Calculated properties

Calculations on Zr2Ti3VC6 (space group P4/mmm) with PET-MAD-S 1.6 (machine-learned potential) yield a wavenumber of the lowest-lying optical phonon at the Brillouin zone centre (negative if imaginary) of 111.8 cm⁻¹. With PET-OMat-S (machine-learned potential), we obtain for Cu2Ga2GeO6 (space group C2/m) (at a pressure of 9 GPa) a wavenumber of the lowest-lying optical phonon at the Brillouin zone centre (negative if imaginary) of 89.61 cm⁻¹. Calculations on ZrTe2 (space group R-3m) (ε_biax = +0.5% in the (0001) plane) with rVV10 yield a wavenumber of the lowest-lying optical phonon at the Brillouin zone centre (negative if imaginary) of 94.33 cm⁻¹. With PET-OMAD-S (machine-learned potential), we obtain for NiAl3 (space group C2/m) a wavenumber of the lowest-lying optical phonon at the Brillouin zone centre (negative if imaginary) of 98.73 cm⁻¹. Calculations on rhombohedral BaBiO3 (space group R-3) (+1.12% shear strain between [1-100] and [0001]) with DFT-r2SCAN (remark: doubtful: the cells may differ in a second way, such as a distortion that only some of them made, so their differences needn't come from the stated change) yield a wavenumber of the lowest-lying optical phonon at the Brillouin zone centre (negative if imaginary) of 45.21 cm⁻¹. Calculations on Hf2SnSSe5 (space group P3m1) (+2.4% [11-20] uniaxial strain) with HSE06+D3(BJ) yield a wavenumber of the lowest-lying optical phonon at the Brillouin zone centre (negative if imaginary) of 21.92 cm⁻¹. Calculations on La2AsBi (space group R-3m) with DFT-r2SCAN yield a wavenumber of the lowest-lying optical phonon at the Brillouin zone centre (negative if imaginary) of 88.34 cm⁻¹. Calculations on C2HgN2 (space group I-42d) (at 1.5 GPa) with HSE06+D3(BJ) yield a wavenumber of the lowest-lying optical phonon at the Brillouin zone centre (negative if imaginary) of 40.32 cm⁻¹. Calculations on Mg2CdZn2O5 (space group I-4m2) with MACE-MPA-0 (machine-learned potential) yield a wavenumber of the lowest-lying optical phonon at the Brillouin zone centre (negative if imaginary) of 65.41 cm⁻¹. Calculations on BaAlCu2 (space group R3m) with DFT-PBEsol yield a wavenumber of the lowest-lying optical phonon at the Brillouin zone centre (negative if imaginary) of 52.66 cm⁻¹. With DFT (LDA), we obtain for Ru3Pt2Ni (space group P4/mmm) a wavenumber of the lowest-lying optical phonon at the Brillouin zone centre (negative if imaginary) of 97.16 cm⁻¹. With PET-MAD-S 1.6 (machine-learned potential), we obtain for ordered In0.6Al0.4P0.6As0.4 (space group R3m) (at a pressure of 1.5 GPa) a wavenumber of the lowest-lying optical phonon at the Brillouin zone centre (negative if imaginary) of 37.51 cm⁻¹. With DFT-PBEsol, we obtain for Ti4WRu3 (space group P4/mmm) a wavenumber of the lowest-lying optical phonon at the Brillouin zone centre (negative if imaginary) of 77.61 cm⁻¹, a 300 K lattice-scattering resistivity in the basal plane of 9.681 μΩ cm, a phonon contribution to the c-axis resistivity at room temperature of 14.82 μΩ cm, a λ of 0.321 and a 300 K electron mean free path of 11.70 nm. Calculations on Ca2SrHf2O7 (space group I4/mmm) with DFT-HSE06 yield a wavenumber of the lowest-lying optical phonon at the Brillouin zone centre (negative if imaginary) of -110.8 cm⁻¹. With PET-OMAD-S (machine-learned potential), we obtain for GaSbO4 (space group F-43m) a wavenumber of the lowest-lying optical phonon at the Brillouin zone centre (negative if imaginary) of -140.0 cm⁻¹. Calculations on Ta2PtCu3 (space group R-3m) with DFT-r2SCAN yield a wavenumber of the lowest-lying optical phonon at the Brillouin zone centre (negative if imaginary) of 71.20 cm⁻¹. Calculations on Au4Si (space group I-42m) with DFT (LDA) yield a wavenumber of the lowest-lying optical phonon at the Brillouin zone centre (negative if imaginary) of 42.80 cm⁻¹. With DFT-PBEsol, we obtain for Pt5Ga (space group C2/m) a wavenumber of the lowest-lying optical phonon at the Brillouin zone centre (negative if imaginary) of 44.58 cm⁻¹. With DFT-r2SCAN, we obtain for RbKCsTiOF5 (space group Imm2) a wavenumber of the lowest-lying optical phonon at the Brillouin zone centre (negative if imaginary) of -70.00 cm⁻¹. Calculations on ScAgZrS4 (space group Imma) with DFT-PBEsol yield a wavenumber of the lowest-lying optical phonon at the Brillouin zone centre (negative if imaginary) of 59.76 cm⁻¹, an average κ_L at room temperature of 2.465 W/mK and a κ_l,avg (300 K, no isotope scattering) of 2.473 W/mK. Calculations on LiSr2CuBi2 (space group P-6m2) with PET-MAD-S 1.6 (machine-learned potential) yield a wavenumber of the lowest-lying optical phonon at the Brillouin zone centre (negative if imaginary) of 51.99 cm⁻¹. With DFT-PBEsol, we obtain for BaZnGe (space group P63/mmc) (ε_biax = +2.4% in the (0001) plane) a wavenumber of the lowest-lying optical phonon at the Brillouin zone centre (negative if imaginary) of 63.96 cm⁻¹. With PET-OMat-S+D3(BJ) (machine-learned potential), we obtain for Be2CdHgTe4 (space group I-4) a wavenumber of the lowest-lying optical phonon at the Brillouin zone centre (negative if imaginary) of 36.40 cm⁻¹, an average κ_L at room temperature of 3.092 W/mK, a κ_L perpendicular to c at room temperature of 3.345 W/mK, a c-axis component of the lattice thermal conductivity tensor at room temperature of 2.586 W/mK and a κ_l,avg (300 K, no isotope scattering) of 3.137 W/mK. With DFT-r2SCAN, we obtain for ordered In0.2Ga0.8P0.8Sb0.2 (space group R3m) a wavenumber of the lowest-lying optical phonon at the Brillouin zone centre (negative if imaginary) of 39.59 cm⁻¹, an average κ_L at room temperature of 20.58 W/mK, a κ_L perpendicular to c at room temperature of 24.04 W/mK and a κ_l,avg (300 K, no isotope scattering) of 21.11 W/mK. Calculations on VWCu2 (space group Cmmm) with DFT-PBEsol yield a wavenumber of the lowest-lying optical phonon at the Brillouin zone centre (negative if imaginary) of 57.84 cm⁻¹, a λ of 0.838 and a 300 K electron mean free path of 3.065 nm. With HISS, we obtain for TaAs2 (space group P6422) a wavenumber of the lowest-lying optical phonon at the Brillouin zone centre (negative if imaginary) of 46.87 cm⁻¹. Calculations on Bi2STeCl2 (space group P3m1) with rVV10 yield a wavenumber of the lowest-lying optical phonon at the Brillouin zone centre (negative if imaginary) of 22.26 cm⁻¹. With PET-OMat-S (machine-learned potential), we obtain for ScTiRe4 (space group F-43m) (on the lattice of ScTiMn4) a wavenumber of the lowest-lying optical phonon at the Brillouin zone centre (negative if imaginary) of 97.21 cm⁻¹. With DFT (LDA), we obtain for ordered GaTe0.75Se0.25 (space group P3m1) a wavenumber of the lowest-lying optical phonon at the Brillouin zone centre (negative if imaginary) of 18.80 cm⁻¹. Calculations on ordered Hg0.5Zn0.5S0.25Te0.75 (space group Pm) (at a pressure of 4 GPa) with Stillinger-Weber (force field) yield a wavenumber of the lowest-lying optical phonon at the Brillouin zone centre (negative if imaginary) of 38.21 cm⁻¹. With SevenNet-0 (machine-learned potential), we obtain for YV2Sn2 (space group I4/mmm) a wavenumber of the lowest-lying optical phonon at the Brillouin zone centre (negative if imaginary) of -29.02 cm⁻¹. Calculations on TiRh4Zn2Mg (space group P4/mmm) with DFT-PBEsol yield a wavenumber of the lowest-lying optical phonon at the Brillouin zone centre (negative if imaginary) of 94.68 cm⁻¹, a 300 K lattice-scattering resistivity in the basal plane of 9.813 μΩ cm, a phonon contribution to the c-axis resistivity at room temperature of 9.835 μΩ cm, a λ of 0.192 and a 300 K electron mean free path of 14.35 nm.